At the DFT (PBEsol) level, polar orthorhombic (Pca21) ZrO2 with Al on 6.25% of the cation sites, compensating vacancies on 1.56% of the O sites and uncompensated vacancies on 3.12% of the O sites (stress-free, one quasi-random Zr30Al2O61 cell, uniform polarization reversal through the tetragonal structure) (remark: not checked against measurements) shows a polarization reversal barrier of 70.1 meV per formula unit, an energy difference between the reversed and initial states at fixed dopant positions of 66.6 meV per formula unit and a Ps along c (ΔP/2) of 50.5 μC/cm². At the DFT (r2SCAN) level, HfO2:Si (polar orthorhombic, Pca2_1) with Si on 3.12% of cation sites and 3.12% of O sites vacant, the vacancies uncompensated (fully relaxed at zero stress, one Hf31SiO62 special quasirandom structure, uniform switching path that exchanges the polar and spacer layers) (remark: not checked against measurements) shows a polarization reversal barrier of 66.1 meV per formula unit, an energy difference between the reversed and initial states at fixed dopant positions of 34.2 meV per formula unit and a Ps along c (ΔP/2) of 47.3 μC/cm².